Computed values

At the rev-vdW-DF2 level, the (110) surface of Mg4ZnSn3 [P4/mmm] (6.8 Å film) (remark: doubtful: it includes the strain energy of another functional's geometry) shows a surface energy of 0.56 J/m2. At the DFT-PBEsol level, a neutral Mg-on-Zn antisite defect (Mg_{Zn}) in Mg3 O4 Zn1 [Imm2, orthorhombic] (32-atom supercell, referenced to the pure elements) shows a defect formation energy of -2.56 eV. According to r2SCAN+SOC, Mg1 Pt2 Sr1 Zn1 [I-4m2, tetragonal] has a density of states within about 0.2 eV of the Fermi level of 0.359 states/eV per atom. At the DFT-HSE06 level, a neutral S-on-Se antisite defect (S_{Se}) in a sheet of S4 Se2 Sn3 (36 atoms per supercell) (remark: doubtful) shows an electron affinity of 4.91 eV. According to r2SCAN+rVV10, Hf1 Nb1 Se3 Te1 [Pm, monoclinic] has a density of states within about 0.4 eV of the Fermi level of 0.472 states/eV per atom, a shear modulus (Hill average) of 26.08 GPa, a Young's modulus (Hill average) of 63.27 GPa and a Poisson's ratio (Hill average) of 0.213. According to DFT (LDA), the Ag2 Ca1 Ga1 S4(100) surface [I-42m, tetragonal] (t_film = 6.8 Å) has a work function of 6.41 eV. According to HISS, the Cd1 S1 Se2 Zn2(100) surface [I-4m2, tetragonal] (t_film = 8.0 Å) has a computed band gap of 2.97 eV. According to HSE03, TaPtZn2 [P4mm] has a density of states within about 0.4 eV of the Fermi level of 0.278 states/eV per atom. According to DFT-PBEsol, S3 Se1 Zn4 [Cm, monoclinic] has an onset of strong absorption (10 per μm) of 3.275 eV, a reflectance at 589 nm of 23.07 %, a refractive index at 589 nm of 2.840, an extinction coefficient at 589 nm of 0.145, a refractive index at 193 nm of 2.017 and an extinction coefficient at 193 nm of 2.363. At the DFT-r2SCAN level, Sb substituting for Po in Rb2PoBr6 [Fm-3m] (1 in 4) shows a lattice constant a of 10.93 Å, a mean distance from the doped site to its 6 nearest neighbours of 2.688 Å and a change in volume per atom of -1.017 %. According to SCAN+rVV10, Ag1 Bi1 Cu2 F8 [I422, tetragonal] has a largest spin moment on one atom of 0.768 μB. According to DFT-PBEsol, the (11-20) surface of YScCS [P63mc] (8.9 Å film) has a surface energy of 1.66 J/m2. According to TASK, Bi substituting for Se (site 4 of 5) in Hf3V2Se10 [P-1] (1 in 20) has a density of states within about 0.4 eV of the Fermi level of 0.374 states/eV per atom, a spin polarisation near the Fermi level of 70.11 %, a net spin moment of the cell of 6.257 μB and a largest spin moment on one atom of 2.068 μB. According to DFT-PBEsol, the (001) surface of Ag5In2Sn2 [P-1] (11.2 Å film) has a work function of 4.13 eV. At the DFT-PBEsol level, a neutral Sb-on-Bi antisite in Na2BiSbTe4 [P2/m] (32-atom cell, from the pure elements) shows a defect formation energy of 0.33 eV. At the mBEEF level, the Fr1 I2 K1(10-10) surface [R-3m, rhombohedral] (t_film = 12.0 Å) shows an ionization energy of 4.89 eV. At the r2SCAN-L level, Ca1 Ir1 Ta1 [P4/nmm, tetragonal] (remark: doubtful: it includes the strain energy of another functional's geometry) shows an energy of formation of -0.48 eV/atom. According to DFT-PBEsol, the Ge1 Mn1 Pr1(100) surface [P4/nmm, tetragonal] (t_film = 4.0 Å) has a work function of 3.04 eV. According to DFT-r2SCAN, a neutral Rh interstitial (Rh_{i}) in elemental rhodium (Rh) [Fm-3m, cubic] (27-atom supercell, referenced to the pure elements) has a defect formation energy of 7.87 eV. At the sX-LDA level, the Cl1 H1 O1 Rb2(100) surface [P21/m, monoclinic] (t_film = 12.5 Å) shows an electron affinity of 1.10 eV. According to DFT-r2SCAN, the (010) surface of YNiZn3 [P21/m] (8.0 Å film) has a density of states within about 0.2 eV of the Fermi level of 0.541 states/eV per atom. According to DFT-HSE06, Ga1 In1 P2 [P-4m2, tetragonal] (remark: doubtful: the cell may not be fully relaxed) has a computed widest gap near the Fermi level of 1.880 eV and a computed gap between filled and empty levels of 1.880 eV. When Ga0.5In0.5P (alloy, F-43m) is measured, the band gap is 1.85 eV (direct). At the PET-MAD-S 1.6 (machine-learned potential) level, a neutral Pd vacancy defect (Vac_{Pd}) (site 2 of 4) in Pd9 Y1 Zr2 [P4/mmm, tetragonal] (24-atom supercell, referenced to the pure elements) shows a defect formation energy of 2.18 eV. At the r2SCAN+rVV10 level, the Mn1 Nb2 Si2(100) surface [P4/mbm, tetragonal] (t_film = 12.6 Å) (remark: not the ground state) shows a net moment of 0.63 μB/atom. At the HSE12 level, the (001) surface of dipotassium hexabromoosmate (K2OsBr6) [C2/m, monoclinic] (t_film = 17.8 Å) shows an electron affinity of 4.45 eV. According to SOGGA, a neutral Ag vacancy defect (Vac_{Ag}) in Ag1 F6 Ti1 [P-1, triclinic] (32 atoms per supercell) has a net spin moment of the cell of 1 μB and a largest spin moment on one atom of 0.270 μB. According to PET-OMat-S (machine-learned potential), ZrIr2Ni [P4/mmm] has a shear modulus (Hill average) of 121.2 GPa, a Young's modulus (Hill average) of 310.9 GPa, an elastic constant C11 of 359.0 GPa, an elastic constant C12 of 170.6 GPa, an elastic constant C13 of 184.0 GPa and an elastic constant C33 of 343.9 GPa. According to HSE12s, Cl1 Fe1 O2 Sr1 [C2/m, monoclinic] (remark: not the ground state) has a computed band gap of 3.75 eV. According to DFT-HSE06, an ultrathin sheet of zinc molybdenum oxide (ZnMoO4) [C2/c, monoclinic] (2-layer slab) has a computed smallest direct gap of 4.353 eV. In the lab, bulk ZnMoO4 (wolframite, P2/c) shows a band gap of 3.22 eV. According to MACE-MPA-0 (machine-learned potential), a neutral Ni vacancy defect (Vac_{Ni}) (next to 5 Co, 1 Ir and 6 Ni) in Co3 Ir1 Ni4 [C2/m, monoclinic] (32-atom supercell, referenced to the pure elements) has a defect formation energy of 1.61 eV. At the DFT (LDA) level, the N1 Sc2 Y1(11-20) surface [R-3m, rhombohedral] (t_film = 6.5 Å) shows a work function of 2.38 eV. At the DFT-HSE06 level, the Co4 Ni3(0001) surface [P63/m, hexagonal] (t_film = 7.9 Å) shows a work function of 4.58 eV.